a single Cl adatom on Ni(100)
functional: transition-state theory on RPBE
remark: the same calculation in r2SCAN+rVV10 missed its lab check on barriers
surface-diffusion hop rate per path, lowest-barrier direction, 25 °C: 1.2e+10 s⁻¹
surface-diffusion hop rate per path, lowest-barrier direction, 100 °C: 3.1e+10 s⁻¹

NH<sub>2</sub>/NH-terminated β-Si<sub>3</sub>N<sub>4</sub>(0001) (6.0 NH<sub>2</sub>/nm², 6.0 NH/nm²), etch step (*N)2(*NH)Si(SH) + HF(g) + H2O(g) → (*N)2SiF(SH) + *NH2 + H2O(g) (HF breaking the Si-N back bond (to *NH), with H2O as the proton's relay), 1.50 nm² cell
functional: r2SCAN+rVV10
remark: the path runs on past a lower adduct
length of the newly formed Si–F bond in the product: 1.67 Å
length of the newly formed N–H bond in the product: 1.00 Å

monoclinic HfO<sub>2</sub>, (W<sub>Hf</sub>–Vac<sub>O</sub>) defect complex, on the O site with 3 Hf neighbours at a mean 2.08 Å, net spin 1 μB at charge +3 and 2 μB at charge +2
functional: HISS
remark: the spin is unsure; the pair isn't bound at some charges; the host also self-traps holes; such values missed their lab check
emission bandwidth at 0 K for hole capture by a center of charge +2: 0.56 eV

α-Al<sub>2</sub>O<sub>3</sub>, (Ga<sub>Al</sub>–La<sub>Al</sub>) defect complex, in its lowest form at each charge
functional: hybrid DFT (HSE06)
remark: the supercell may bias an open shell's anisotropy; not checked against measurements
rate of change of the formation energy with equibiaxial tensile strain in (001), charge +1, Fermi level at the top of the valence band: -570 meV/%
minimum ∂E<sub>form</sub>/∂ε over orientations, uniaxial tension along [100] with lateral relaxation, charge state +1, Fermi level at E<sub>v</sub>: -240 meV/%
maximum strain derivative of the defect formation energy over orientations, uniaxial tension along [100], charge state +1, Fermi level at the VBM: -169 meV/%

monoclinic ZrO<sub>2</sub>, N<sub>i</sub> defect, net spin 0 μB at charge -1 and 1 μB at charge -2
functional: HISS
remark: one charge is never the lowest (negative U); this method missed its lab check
ε(1−/2−) − E<sub>v</sub>: 5.19 eV
E<sub>c</sub> − ε(1−/2−): 0.95 eV

HfZrO<sub>4</sub> in Pc, No. 7, (Al<sub>Zr</sub>–Vac<sub>O</sub>) defect complex, polar orthorhombic phase, Hf and Zr in alternate (001) planes, charge 0, spin 1/2, on the O site with 2 Hf and 2 Zr at a mean 2.19 Å, about C1 symmetry, nucleus: O with 2 Hf at 2.06 to 2.07 Å and 1 Zr at 2.17 Å, 5.12 Å from the atom with the most spin
functional: hybrid DFT (HSE06)
¹⁷O Fermi contact term: -8.05 MHz
axial component of the ¹⁷O hyperfine tensor, (A∥ − A<sub>iso</sub>)/2: -1.77 MHz
nuclear quadrupole coupling constant of ¹⁷O: 1.96 MHz
quadrupole asymmetry parameter: 0.20
Voronoi spin population of the atom: 0.011 electrons
local s-channel spin population (PAW-sphere projection): 0.001 electrons

α-cristobalite SiO2(101) with 4.9 single silanols per nm², band of the Zn-O stretch of OH bonded to Zn (mixed with the Zn-O stretch of O bonded to Si and Zn; motion of the slab's own bonds; one mode per cell) at the reacting site before the step Zn-O-H* + Hf(NMe2)4 → Zn-O-Hf(NMe2)3* + HNMe2 (earlier: ZnMe2 binds at O-H and loses Me as CH4, then H2O replaces the grafted group's Me with OH, releasing CH4), 1.6 nm² cell
functional: r2SCAN+rVV10
average length of the stretching bonds: 1.807 Å
longitudinal Cartesian force constant between the bonded atoms: 17.8 eV/Å²

heavily zinc-doped germanium (Fd-3m, 3.12% of sites substituted, 1.4×10²¹ cm⁻³), periodic array of neutral dopants, at the undoped r2SCAN lattice, no spin-orbit coupling, conduction band edge taken at L
functional: HSE06 on r2SCAN geometries
remark: not checked against measurements
band-unfolding weight on the Fermi surface: 66 %
Zn-derived fraction of the band at the Fermi level E<sub>F</sub>: 4.2 %
contribution of the replaced host atom to the band at the Fermi surface before doping: 3.1 %

hydroxylated rutile SnO2(110), with 4.7 terminal OH and 4.7 bridging OH per nm², reaction O-Sn(OMe)3* + H2O → O-Sn(OH)(OMe)2* + MeOH (co-reactant's ligand exchange; following O-H* + Sn(OMe)4 → O-Sn(OMe)3* + MeOH; the grafted Sn is bonded to one O and one OH of the surface), 1.29 nm² cell
functional: HSE06-D3(BJ)//r2SCAN+rVV10
remark: sensitive to the slab's thickness; the starting surface has a lower form
E<sub>LUMO</sub> − E<sub>vac</sub> of the slab after reaction, with any gaseous byproduct removed: -5.16 eV

amorphous In-Ga oxide (In:Ga = 3:1), In atom (bonded to 5 O at 2.06 to 2.32 Å), defect-free, quenched sample 6
functional: DFT (r2SCAN)
remark: such values missed their lab check, which had only other elements; a learned potential made the glass
indium-115 quadrupolar coupling C_Q: 133 MHz
η (EFG): 0.15

a-GaZnO (Ga:Zn = 2:1), O atom (bonded to 2 Ga and 2 Zn at 1.87 to 2.17 Å), defect-free, quenched sample 5
functional: HSE06 on r2SCAN geometries
remark: such values missed their lab check; a learned potential made the glass
¹⁷O quadrupolar coupling constant C_Q: -4.61 MHz

Br-modified Si(100) (10.2 Br atoms/nm² added to the clean p(2×2) buckled-dimer surface), recoil ejection of Br from the surface, kick along the outward normal to the Br atom, which has 1 Br-Si bond to the surface and is outermost, 1.18 nm² cell at 0 K
functional: r2SCAN molecular dynamics
remark: this method missed its lab check on differences between elements' cohesive energies; may be off, as the trajectory didn't conserve energy well; from the kinematics of one elastic head-on hit from behind, so not a sputtering threshold
He ion energy at which the maximum energy transfer equals the threshold recoil energy: 16.3 eV
Ne ion energy at which the maximum energy transfer equals the threshold recoil energy: 4.59 eV
Ar ion energy at which the maximum energy transfer equals the threshold recoil energy: 3.32 eV
Kr ion energy at which the maximum energy transfer equals the threshold recoil energy: 2.96 eV
Xe ion energy at which the maximum energy transfer equals the threshold recoil energy: 3.14 eV
critical electron-beam energy for recoil ejection: 98.1 keV

O/Ru(0001) with 15.9 O per nm² added to the bare surface, one impact of a neutral 25 eV Ar atom, incident along the normal, on a line that passes 0.79 Å from O 1.2 Å above the top and 0.77 Å from Ru at the top, slab at 0 K, depths below the host's highest atom, negative above it
functional: r2SCAN molecular dynamics
remark: one trajectory, not a mean
projectile kinetic energy at 56.9 fs: 2.97 eV
projectile kinetic energy at 71.9 fs: 3.67 eV
projectile kinetic energy at 86.9 fs: 3.86 eV
projectile kinetic energy at 101.7 fs: 3.86 eV

h-BN, (Si<sub>B</sub>–Si<sub>B</sub>) defect complex, at the measured lattice, charge 0, atom: N with 1 B at 1.43 Å and 2 Si at 1.64 to 1.75 Å, 1.6 Å from the defect
functional: HSE06 ΔSCF on r2SCAN geometries
remark: such values missed their lab check
binding-energy shift of the N 1s photoemission peak from its position in the defect-free material: -0.70 eV

a-InZnO (In:Zn = 1:3), O atom (bonded to 2 In and 2 Zn; to 3 In and 1 Zn without the defect; 3.77 Å from the defect) at interstitial H (charge -1; as a hydroxyl; nearest metals Zn at 2.3 Å, Zn at 2.4 Å, Zn at 2.4 Å, In at 2.7 Å and Zn at 2.8 Å)
functional: DFT (r2SCAN)
remark: such values missed their lab check; a learned potential made the glass; it may ionize in a larger cell; metals trap two of the electrons, and in HSE06 such forms are almost never as stable as charge +1; includes a lasting rearrangement of the glass
¹⁷O quadrupolar coupling constant C_Q: -3.31 MHz
η (EFG): 0.41

iridium interstitial in amorphous GeO<sub>2</sub>, charge 0, mean over cells
functional: DFT (r2SCAN)
remark: a learned potential made the glass
Q<sub>Bader</sub>(Ir) at the saddle point of the migration path: 0.35 e
transition-state total magnetic moment for migration: 1 μB
d<sub>min</sub>(Ir–X), X = any atom, migration saddle point: 1.93 Å
network deformation energy of the glass in the activated state of the diffusion hop: 3.12 eV

BiSbTe<sub>3</sub> in P2/m, No. 10, Ba<sub>Bi</sub> defect, an ordered alloy
functional: hybrid DFT (HSE06)
remark: this method missed its lab check
maximum stable charge state: 0.00 e
lowest stable charge state: -1 e

gas-phase dissociation Cu(acac)(py) → Cu(py) + acac, acac: acetylacetonato, py: pyridine
functional: ωB97M-V//ωB97X-D3(BJ)
remark: not checked against measurements
BDE at 0 K: 4.14 eV

GaN, (Sc<sub>Ga</sub>–Be<sub>i</sub>) defect complex, charge +2, Cs symmetry, atom: the defect's Be, with 3 N and 5 Ga as neighbours
functional: DFT (r2SCAN)
largest eigenvalue of the on-site force-constant matrix (all other atoms held fixed): 21.4 eV/Å²
middle eigenvalue of the on-site force-constant matrix with all other atoms held fixed: 17.2 eV/Å²
smallest eigenvalue of the on-site force-constant matrix with all other atoms held fixed: 8.53 eV/Å²

cubic Y2O3 in Ia-3, F on O's site next to interstitial H, charge -1, spin 1/2, about C1 symmetry, nucleus: Y with 6 O at 2.25 to 2.38 Å, 3.75 Å from the atom with the most spin
functional: DD-PBE0 on HSE06 geometries
Voronoi spin population of the atom: 0.127 electrons

rock salt AlN with Be on 16.7% of the cation sites and Si on 16.7% of the cation sites, stress-free, one quasi-random Al32Be8Si8N48 cell
functional: DFT (r2SCAN)
remark: the same calculation in r2SCAN+rVV10 missed its lab check
ΔE relative to wurtzite: 502.2 meV per formula unit

CHNH<sub>2</sub>* → CNH<sub>2</sub>* + H* on Co/Si-terminated CoSi<sub>2</sub>(110)
functional: optB88-vdW//rev-vdW-DF2
remark: the same calculation in rev-vdW-DF2 missed its lab check
activation barrier relative to the adsorbed reactant: 0.99 eV

elementary step *SiI<sub>2</sub>N(CH<sub>3</sub>)<sub>2</sub> → *SiIN(CH<sub>3</sub>)<sub>2</sub> + *I on the Si/Ti-terminated (131) facet of TiSi<sub>2</sub> (C54 structure, a < b < c)
functional: harmonic transition-state theory on optB88-vdW//rev-vdW-DF2
remark: the same calculation in rev-vdW-DF2 missed its lab check on barriers; a bond is so stretched that an adsorbate may be little more than its pieces; no saddle was found on the path
log10 of the site-normalized backward rate constant in s⁻¹ at unit coverages, 300 °C: 1.7

SiH<sub>2</sub>CH<sub>3</sub>_ad → CH<sub>3</sub>_ad + SiH<sub>2</sub>_ad on NiSi(010) (Ni/Si-term., b < a < c)
functional: harmonic transition-state theory on rev-vdW-DF2
remark: this method missed its lab check on barriers
log10 of the site-normalized backward rate constant in s⁻¹ at unit coverages, 300 °C: 1.9